Relaxed structures from a DFT study of interstitial Cu at the threading screw (c-type) dislocation in GaN (P63mc)

They can include metastable forms and reference structures, such as a clean host or a free molecule. Learned potentials proposed many of the starting structures, and made any amorphous part.

The defect in the dipole's cell (CuGa336N336, net moment 1 μB), relaxed in r2SCAN:
673
Lattice="17.5781 -19.2567 2.5678 20.6375 19.2567 -2.5087 0 0 10.3674" pbc="T T T"
N 15.403 13.261 -1.413
N 16.978 10.515 -1.35
N 23.317 10.564 -1.297
N 24.899 13.332 -1.285
N 20.147 10.543 -1.245
N 18.561 13.297 -1.197
N 21.729 13.321 -1.16
N 23.299 16.093 -0.987
Ga 13.751 8.681 -0.93
Ga 26.521 8.736 -0.867
N 20.13 16.077 -0.949
Ga 15.355 11.422 -0.815
Ga 15.345 5.94 -0.666
Ga 24.918 5.993 -0.659
Ga 16.946 8.687 -0.691
Ga 23.329 8.73 -0.658
Ga 24.926 11.481 -0.722
Ga 20.139 8.709 -0.598
Ga 18.542 11.444 -0.625
Ga 21.734 11.468 -0.595
Ga 16.946 14.184 -0.587
Ga 18.543 5.955 -0.513
Ga 21.734 5.973 -0.509
Ga 20.134 14.205 -0.462
Ga 23.325 14.222 -0.505
Ga 16.951 3.208 -0.332
Ga 20.141 3.22 -0.282
Ga 23.322 3.235 -0.343
N 4.248 3.239 -0.246
Ga 18.535 16.948 -0.245
Ga 21.713 16.963 -0.221
Ga 12.195 0.461 0.019
Ga 15.38 0.466 -0.012
Ga 18.56 0.467 -0.003
Ga 21.724 0.476 0.001
N 7.494 3.227 0.058
N 32.85 3.328 0.071
N 9.262 0.389 0.234
Ga 2.634 2.288 0.239
N 30.807 0.925 0.294
Ga 23.374 -2.276 0.357
Ga 5.827 2.285 0.356
Ga 34.446 2.283 0.428
Ga 13.824 -2.281 0.483
N 9.051 5.943 0.495
N 31.231 6.01 0.532
Ga 26.56 -2.277 0.578
N 10.619 8.693 0.681
Ga 24.972 -5.037 0.755
N 8.947 -3.14 0.782
N 10.737 3.209 0.803
N 29.488 3.373 0.782
N 29.654 8.76 0.766
N 7.431 -5.918 0.93
Ga 12.244 -5.016 0.917
Ga 10.634 -2.239 0.942
Ga 9.049 2.383 0.871
Ga 31.266 2.644 0.92
Ga 7.393 5.028 0.87
Ga 32.908 5.116 0.905
N 12.22 5.937 0.962
N 28.017 6.048 0.968
N 13.792 8.687 1.025
N 31.44 -3.252 1.106
Ga 8.985 7.771 1.14
N 26.467 8.768 1.088
N 15.391 11.43 1.138
Ga 10.651 -7.76 1.159
Ga 28.136 -5.065 1.153
N 24.892 11.512 1.233
N 5.816 -3.161 1.321
N 15.37 5.914 1.29
N 24.868 6.001 1.293
N 16.963 8.679 1.262
N 23.3 8.74 1.295
N 18.554 11.455 1.328
Ga 29.74 -7.819 1.422
Ga 9.064 -4.977 1.373
Ga 29.788 -2.333 1.429
N 13.797 3.132 1.432
N 26.407 3.282 1.358
Ga 10.582 5.018 1.384
Ga 29.658 5.155 1.397
N 18.547 5.93 1.441
N 21.717 5.955 1.445
N 20.134 8.705 1.355
N 21.721 11.486 1.358
N 16.981 14.209 1.366
N 23.307 14.258 1.45
Ga 7.478 -7.762 1.514
N 34.548 -3.195 1.504
Cu 29.586 0.025 1.469
Ga 12.163 7.778 1.524
N 20.139 14.235 1.491
N 27.77 0.564 1.638
N 16.965 3.163 1.624
N 23.299 3.2 1.611
Ga 28.096 7.863 1.582
Ga 13.755 10.526 1.629
Ga 31.345 -5.097 1.653
N 7.164 -0.369 1.666
N 20.139 3.181 1.673
Ga 26.516 10.593 1.734
N 18.554 16.99 1.709
N 21.716 17.003 1.733
Ga 5.878 -5.026 1.793
N 4.17 -0.39 1.81
Ga 26.491 5.125 1.85
Ga 15.346 7.774 1.829
Ga 15.369 13.246 1.82
Ga 7.399 -2.25 1.893
N 1.04 -0.411 1.859
N 33.006 -0.404 1.854
N 36.114 -0.416 1.923
N 15.405 0.393 1.944
N 24.854 0.429 1.926
Ga 28.017 2.401 1.895
Ga 13.75 5.022 1.86
Ga 24.915 7.842 1.866
Ga 16.951 10.517 1.882
Ga 23.328 10.572 1.935
Ga 24.927 13.329 1.945
N 12.247 0.288 1.974
N 18.569 0.417 1.952
N 21.727 0.428 1.956
Ga 12.227 2.217 2.05
Ga 18.543 7.785 1.992
Ga 21.733 7.808 2.004
Ga 20.141 10.543 1.986
Ga 18.548 13.275 2.032
Ga 32.936 -2.321 2.139
Ga 16.947 5.037 2.091
Ga 23.324 5.071 2.089
Ga 21.734 13.304 2.071
Ga 4.253 -2.278 2.193
N 20.198 -2.33 2.25
N 2.623 2.352 2.195
Ga 20.139 5.05 2.16
Ga 23.324 16.06 2.242
N 15.395 -16.025 2.338
N 18.611 -16.021 2.263
N 17.012 -2.337 2.274
N 23.391 -2.329 2.316
Ga 8.805 0.345 2.31
Ga 15.376 2.286 2.312
Ga 24.905 2.328 2.269
N 5.806 2.38 2.305
Ga 20.132 16.037 2.28
N 13.835 -2.359 2.434
Ga 18.555 2.298 2.39
Ga 21.734 2.309 2.387
N 34.451 2.35 2.39
N 17.007 -13.284 2.52
N 20.213 -13.285 2.516
N 18.613 -5.071 2.48
N 21.807 -5.071 2.519
N 26.613 -2.323 2.546
N 18.611 -10.547 2.612
N 17.016 -7.806 2.635
N 20.213 -7.81 2.612
N 15.419 -5.076 2.587
Ga 2.612 0.462 2.596
Ga 5.721 0.474 2.588
N 23.425 -13.294 2.69
N 13.82 -13.242 2.685
N 21.816 -10.55 2.681
N 15.417 -10.532 2.7
N 23.412 -7.809 2.742
N 25.004 -5.06 2.71
Ga 16.995 -0.454 2.695
Ga 20.157 -0.449 2.692
Ga 23.31 -0.437 2.708
Ga 26.464 -0.395 2.69
Ga 34.555 0.44 2.705
Ga 37.685 0.453 2.678
Ga 31.565 0.603 2.676
Ga 17.018 -16.971 2.819
N 13.817 -7.804 2.808
Ga 13.841 -0.458 2.751
N 8.965 2.27 2.827
N 31.269 2.508 2.831
N 7.422 5.057 2.823
N 25.015 -10.56 2.907
N 12.207 -10.514 2.937
N 12.233 -5.083 2.869
N 10.678 -2.418 2.902
N 32.87 5.127 2.861
N 26.601 -7.81 3.016
Ga 18.61 -3.203 2.971
Ga 21.791 -3.198 2.997
Ga 4.205 3.212 2.981
Ga 18.611 -14.22 3.071
N 10.612 -7.755 3.116
N 28.197 -5.063 3.111
Ga 15.442 -3.207 3.067
Ga 24.984 -3.173 3.147
Ga 10.716 -0.532 3.108
N 9.031 7.759 3.097
Ga 15.425 -14.216 3.152
Ga 21.794 -14.222 3.15
Ga 20.203 -11.466 3.243
Ga 17.029 -5.955 3.205
Ga 20.206 -5.955 3.174
Ga 17.021 -11.465 3.251
Ga 18.615 -8.711 3.259
Ga 21.796 -8.711 3.316
Ga 23.387 -5.949 3.291
N 9.01 -4.981 3.334
Ga 7.378 3.177 3.271
Ga 32.934 3.266 3.332
N 10.627 4.966 3.346
N 29.635 5.093 3.349
Ga 23.384 -11.473 3.398
Ga 13.844 -11.431 3.415
Ga 15.437 -8.703 3.354
N 29.785 -7.81 3.379
Ga 13.855 -5.964 3.392
Ga 12.302 -3.234 3.369
N 29.911 -2.447 3.399
Ga 24.973 -8.72 3.523
N 7.431 -7.738 3.472
N 12.205 7.743 3.482
N 28.066 7.827 3.538
Ga 12.243 -8.683 3.59
Ga 26.552 -5.958 3.575
N 31.413 -5.095 3.603
Ga 28.169 -3.21 3.628
N 13.793 10.515 3.584
Ga 10.653 -11.425 3.719
Ga 10.656 -5.92 3.739
Ga 8.979 5.919 3.72
N 26.486 10.582 3.689
Ga 28.149 -8.724 3.849
N 5.843 -4.972 3.751
N 27.986 2.328 3.847
N 13.797 4.98 3.817
N 26.462 5.078 3.807
Ga 31.299 5.983 3.758
N 15.379 7.755 3.784
N 24.894 7.82 3.82
N 16.972 10.523 3.834
N 15.388 13.283 3.77
Ga 9.064 -8.669 3.924
N 7.429 -2.166 3.853
Ga 29.667 3.252 3.936
N 18.557 7.773 3.945
Ga 10.572 8.688 3.909
N 20.144 10.546 3.939
N 23.313 10.57 3.888
N 24.896 13.337 3.9
Ga 29.743 -5.976 4
Ga 9.08 -3.157 3.987
Ga 29.82 -0.631 4.028
N 12.241 2.175 3.994
Ga 10.564 3.134 3.996
N 16.968 5.007 4.045
N 23.308 5.044 4.044
N 21.728 7.795 3.958
Ga 29.704 8.742 3.995
N 18.556 13.3 3.985
N 21.725 13.324 4.025
N 32.998 -2.287 4.081
N 4.255 -2.229 4.149
N 20.142 5.024 4.113
Ga 7.478 -5.916 4.159
N 24.883 2.292 4.227
Ga 12.154 5.924 4.19
Ga 28.105 6.003 4.209
N 20.12 16.081 4.236
N 23.294 16.096 4.198
Ga 31.38 -3.304 4.343
N 15.382 2.244 4.266
N 18.558 2.262 4.345
N 21.729 2.274 4.342
Ga 13.751 8.687 4.253
Ga 26.517 8.747 4.32
Ga 15.348 11.436 4.366
Ga 5.897 -3.17 4.547
N 2.649 0.503 4.548
N 5.849 0.536 4.52
Ga 15.345 5.942 4.518
Ga 24.915 6.003 4.527
Ga 16.943 8.692 4.492
Ga 23.325 8.735 4.527
Ga 24.923 11.486 4.463
N 16.973 -0.492 4.649
N 20.153 -0.485 4.646
N 37.685 0.493 4.632
Ga 26.501 3.28 4.593
Ga 20.136 8.711 4.586
Ga 18.54 11.447 4.558
Ga 21.731 11.471 4.59
Ga 16.942 14.186 4.594
Ga 34.535 -3.251 4.727
N 13.774 -0.507 4.707
N 23.311 -0.483 4.662
N 26.422 -0.467 4.661
N 31.372 0.399 4.658
N 34.524 0.481 4.661
Ga 13.742 3.196 4.655
Ga 18.542 5.957 4.671
Ga 21.732 5.976 4.675
Ga 20.13 14.208 4.721
Ga 23.322 14.225 4.679
N 17.014 -16.915 4.776
Ga 28.032 0.538 4.829
Ga 23.326 3.242 4.838
N 18.597 -3.227 4.926
Ga 7.506 -0.402 4.906
N 4.249 3.239 4.937
Ga 16.953 3.209 4.852
Ga 20.143 3.221 4.902
Ga 18.521 16.948 4.942
N 18.607 -14.173 5.026
N 15.391 -3.229 5.023
N 21.8 -3.228 4.953
Ga 4.261 -0.448 5.045
Ga 21.706 16.964 4.963
N 15.411 -14.172 5.108
N 21.801 -14.168 5.103
N 20.21 -5.966 5.128
N 25.012 -3.225 5.109
Ga 1.066 -0.463 5.09
Ga 32.941 -0.534 5.082
N 10.462 -0.404 5.088
Ga 24.884 0.513 5.145
N 17.009 -11.437 5.205
N 20.209 -11.439 5.196
N 18.61 -8.702 5.212
N 17.005 -5.962 5.159
N 23.416 -5.97 5.248
Ga 36.108 -0.484 5.159
Ga 12.196 0.462 5.203
Ga 15.382 0.466 5.173
Ga 18.564 0.469 5.182
Ga 21.735 0.48 5.187
N 7.494 3.225 5.242
N 15.408 -8.692 5.308
N 21.813 -8.708 5.27
N 13.796 -5.954 5.348
N 12.165 -3.2 5.332
N 32.855 3.239 5.277
N 23.409 -11.454 5.351
N 13.814 -11.416 5.369
N 9.261 0.389 5.419
Ga 2.636 2.287 5.423
Ga 18.609 -16.047 5.491
N 12.201 -8.684 5.546
N 25.012 -8.728 5.478
N 26.613 -5.973 5.532
Ga 17.006 -2.283 5.503
Ga 20.193 -2.281 5.477
Ga 23.38 -2.269 5.54
Ga 5.828 2.285 5.54
Ga 15.433 -16.051 5.557
N 28.254 -3.191 5.595
Ga 34.489 2.259 5.614
Ga 17.02 -13.295 5.749
Ga 20.198 -13.295 5.746
N 10.612 -11.433 5.676
N 10.591 -5.923 5.698
Ga 18.612 -5.033 5.71
Ga 21.797 -5.032 5.748
Ga 13.825 -2.28 5.667
Ga 26.565 -2.252 5.737
N 9.051 5.939 5.679
N 31.244 5.976 5.715
Ga 18.612 -10.541 5.843
N 28.198 -8.74 5.806
Ga 20.206 -7.788 5.843
Ga 15.428 -5.032 5.818
Ga 13.857 -13.265 5.922
Ga 23.377 -13.306 5.916
Ga 15.435 -10.529 5.933
Ga 21.794 -10.545 5.91
N 9.021 -8.68 5.88
Ga 17.024 -7.783 5.867
Ga 24.976 -5.025 5.939
Ga 31.302 2.277 5.914
N 29.628 3.208 5.896
N 10.618 8.685 5.864
Ga 13.837 -7.778 6.04
Ga 23.389 -7.792 5.97
N 29.795 -5.972 5.956
N 8.946 -3.138 5.967
N 10.738 3.207 5.987
N 29.662 8.74 5.951
Ga 24.977 -10.563 6.134
N 7.43 -5.914 6.115
Ga 12.245 -5.014 6.101
Ga 10.634 -2.238 6.126
Ga 9.049 2.381 6.054
Ga 7.392 5.026 6.054
Ga 32.891 5.046 6.094
N 12.221 5.933 6.146
Ga 12.245 -10.522 6.167
Ga 26.564 -7.799 6.241
N 28.079 5.967 6.164
N 13.794 8.678 6.208
Ga 10.652 -7.755 6.344
Ga 28.145 -5.027 6.319
N 31.385 -3.188 6.279
Ga 8.983 7.767 6.323
N 26.489 8.736 6.275
N 15.397 11.413 6.318
N 16.968 8.671 6.445
N 24.901 11.5 6.418
N 5.813 -3.158 6.506
N 15.373 5.909 6.474
N 24.908 5.957 6.482
N 20.143 8.697 6.539
N 23.316 8.722 6.481
N 18.561 11.446 6.511
N 21.728 11.478 6.543
N 16.993 14.188 6.547
Ga 29.739 -7.806 6.606
Ga 9.063 -4.975 6.557
N 13.799 3.13 6.616
N 26.512 3.171 6.552
Ga 10.582 5.016 6.568
Ga 29.724 5.021 6.563
N 18.554 5.924 6.625
N 21.733 5.943 6.63
N 23.312 14.254 6.633
Ga 7.477 -7.757 6.699
N 34.536 -3.193 6.682
Ga 29.711 -2.276 6.664
Ga 12.163 7.773 6.708
N 20.143 14.232 6.675
Ga 31.329 -5.057 6.83
N 28.231 0.345 6.842
N 16.972 3.16 6.808
N 23.338 3.179 6.797
Ga 28.119 7.811 6.761
Ga 13.759 10.515 6.812
N 7.162 -0.368 6.85
N 20.154 3.174 6.857
Ga 26.525 10.572 6.916
N 18.555 16.989 6.896
N 21.718 17.002 6.917
Ga 5.876 -5.024 6.977
N 1.025 -0.41 7.045
N 4.164 -0.389 6.995
Ga 28.153 2.285 7.049
Ga 13.752 5.019 7.044
Ga 26.535 5.056 7.027
Ga 15.349 7.769 7.013
Ga 24.933 7.813 7.048
Ga 15.381 13.224 7.001
Ga 7.397 -2.249 7.078
N 32.887 -0.411 7.051
N 36.07 -0.417 7.116
N 15.411 0.392 7.128
N 18.584 0.415 7.137
N 21.766 0.421 7.142
N 24.961 0.405 7.106
Ga 16.958 10.508 7.065
Ga 23.337 10.56 7.118
Ga 24.931 13.321 7.128
N 29.487 -0.352 7.22
N 12.249 0.287 7.158
Ga 12.229 2.216 7.234
Ga 18.549 7.78 7.176
Ga 21.742 7.799 7.189
Ga 20.147 10.535 7.17
Ga 18.558 13.263 7.216
Ga 32.917 -2.333 7.302
Ga 16.951 5.034 7.275
Ga 20.148 5.045 7.344
Ga 23.341 5.055 7.274
Ga 21.739 13.299 7.254
N 18.615 -16.021 7.446
Ga 4.25 -2.277 7.377
N 20.205 -2.33 7.433
N 2.619 2.351 7.379
Ga 23.326 16.057 7.425
N 15.41 -16.024 7.515
N 17.015 -2.338 7.458
N 23.408 -2.335 7.499
Ga 8.805 0.344 7.495
Ga 15.38 2.284 7.496
Ga 24.946 2.303 7.464
N 5.804 2.38 7.489
Ga 20.137 16.036 7.464
N 13.836 -2.361 7.618
Ga 18.564 2.296 7.574
Ga 21.753 2.304 7.572
N 34.448 2.339 7.572
N 17.006 -13.285 7.704
N 20.213 -13.286 7.7
N 18.613 -5.072 7.664
N 21.808 -5.071 7.702
N 26.642 -2.392 7.713
N 18.61 -10.548 7.796
N 17.013 -7.809 7.819
N 20.211 -7.81 7.796
N 15.419 -5.078 7.771
Ga 31.308 0.437 7.809
Ga 2.603 0.462 7.78
Ga 5.717 0.475 7.772
N 13.806 -13.274 7.877
N 23.423 -13.297 7.873
N 21.814 -10.552 7.864
N 15.41 -10.542 7.886
N 23.409 -7.814 7.925
N 25.001 -5.073 7.895
Ga 13.844 -0.459 7.935
Ga 17.002 -0.455 7.878
Ga 26.546 -0.473 7.865
Ga 20.177 -0.449 7.875
Ga 23.36 -0.444 7.89
Ga 34.48 0.436 7.88
Ga 37.659 0.452 7.859
N 31.25 2.323 7.933
Ga 17.026 -16.973 8.002
N 13.815 -7.809 7.992
N 8.964 2.27 8.011
N 7.42 5.055 8.007
N 32.847 5.074 8.042
N 25.012 -10.569 8.089
N 12.205 -10.527 8.123
N 12.233 -5.086 8.053
N 10.679 -2.42 8.086
N 26.592 -7.837 8.195
Ga 18.614 -3.202 8.155
Ga 21.798 -3.197 8.181
Ga 4.202 3.211 8.164
Ga 15.427 -14.222 8.339
Ga 18.611 -14.22 8.256
Ga 21.793 -14.224 8.334
N 10.612 -7.763 8.3
N 28.182 -5.144 8.274
Ga 15.443 -3.208 8.251
Ga 24.991 -3.187 8.339
Ga 10.717 -0.533 8.291
N 9.029 7.755 8.281
Ga 17.019 -11.467 8.435
Ga 20.202 -11.467 8.427
Ga 18.614 -8.712 8.443
Ga 17.028 -5.957 8.389
Ga 20.206 -5.955 8.358
Ga 15.434 -8.71 8.538
Ga 21.793 -8.713 8.5
Ga 23.383 -5.955 8.476
N 9.011 -4.985 8.518
Ga 7.376 3.176 8.455
Ga 32.867 3.19 8.472
N 10.626 4.964 8.529
N 29.644 4.999 8.526
Ga 13.836 -11.453 8.6
Ga 23.38 -11.478 8.582
N 29.787 -7.83 8.562
Ga 13.854 -5.967 8.576
Ga 12.303 -3.236 8.553
N 29.886 -2.634 8.578
Ga 24.965 -8.733 8.707
N 7.435 -7.748 8.656
N 12.205 7.74 8.666
N 28.073 7.8 8.716
Ga 12.242 -8.694 8.774
Ga 26.536 -5.996 8.758
N 31.426 -5.134 8.779
Ga 28.142 -3.334 8.841
N 13.796 10.507 8.768
Ga 10.655 -11.455 8.904
Ga 10.656 -5.925 8.923
N 5.846 -4.976 8.935
Ga 8.978 5.917 8.904
Ga 31.285 5.948 8.939
N 26.491 10.572 8.87
Ga 28.147 -8.734 9.032
N 7.429 -2.168 9.036
N 27.968 2.234 9.018
N 13.796 4.979 9.001
N 26.467 5.045 8.98
N 15.381 7.752 8.968
N 24.899 7.808 9.001
Ga 9.066 -8.685 9.107
N 18.559 7.769 9.129
N 21.731 7.79 9.141
Ga 10.571 8.683 9.093
Ga 29.75 -6.001 9.182
Ga 9.08 -3.16 9.171
N 33.022 -2.344 9.247
N 12.24 2.174 9.178
Ga 10.562 3.132 9.179
Ga 29.634 3.17 9.204
N 16.968 5.005 9.229
N 23.31 5.034 9.227
Ga 29.703 8.731 9.177
Ga 7.479 -5.923 9.342
N 4.257 -2.231 9.332
Ga 29.597 -0.911 9.272
N 20.142 5.022 9.296
N 15.381 2.243 9.449
N 24.875 2.265 9.415
Ga 12.153 5.921 9.374
Ga 28.109 5.975 9.381
Ga 31.404 -3.355 9.533
N 18.556 2.261 9.528
N 21.724 2.27 9.525
Ga 5.898 -3.173 9.73
N 31.308 0.006 9.73
N 2.648 0.503 9.731
N 5.849 0.536 9.704
N 26.35 -0.554 9.801
N 16.97 -0.493 9.832
N 20.145 -0.489 9.827
N 23.29 -0.495 9.838
N 34.503 0.492 9.832
N 37.682 0.496 9.812
Ga 13.741 3.195 9.838
Ga 26.489 3.262 9.778
Ga 34.553 -3.281 9.913
N 13.772 -0.509 9.89
N 17.006 -16.916 9.959
N 18.594 -3.23 10.109
N 21.794 -3.233 10.137
Ga 7.506 -0.402 10.088
Ga 27.899 0.526 10.081
N 18.603 -14.175 10.21
N 15.389 -3.231 10.207
Ga 4.26 -0.449 10.228
N 15.405 -14.181 10.294
N 21.799 -14.17 10.287
N 17.003 -5.966 10.343
N 20.207 -5.969 10.312
N 25.002 -3.242 10.301
Ga 33.002 -0.616 10.257
Ga 1.064 -0.462 10.272
Ga 36.103 -0.474 10.334
N 10.462 -0.404 10.271
Ga 24.862 0.486 10.34
N 17.005 -11.441 10.389
N 20.206 -11.441 10.38
N 18.607 -8.705 10.396
N 23.41 -5.978 10.432
N 23.406 -11.458 10.535
N 15.404 -8.699 10.491
N 21.81 -8.712 10.453
N 13.795 -5.958 10.532
N 12.165 -3.202 10.516
N 13.805 -11.436 10.552
Ga 15.419 -16.061 10.747
Ga 18.603 -16.05 10.675
N 12.199 -8.694 10.73
N 25.006 -8.737 10.663
N 26.601 -5.999 10.717
Ga 17.005 -2.284 10.687
Ga 20.19 -2.283 10.661
N 28.215 -3.269 10.8
Ga 17.014 -13.3 10.933
Ga 20.195 -13.297 10.929
N 10.608 -11.46 10.86
N 10.591 -5.927 10.882
Ga 18.61 -5.035 10.894
Ga 21.793 -5.036 10.931
Ga 18.608 -10.544 11.027
N 28.195 -8.748 10.99
Ga 17.02 -7.787 11.05
Ga 20.203 -7.79 11.026
Ga 15.426 -5.034 11.002
Ga 13.835 -13.293 11.097
Ga 23.375 -13.308 11.1
Ga 15.427 -10.539 11.114
Ga 21.792 -10.548 11.094
N 9.021 -8.69 11.063
N 29.796 -5.989 11.142
Ga 13.834 -7.784 11.223
Ga 23.386 -7.797 11.154
Ga 24.975 -10.568 11.319
Ga 12.239 -10.536 11.349
Ga 26.558 -7.813 11.428
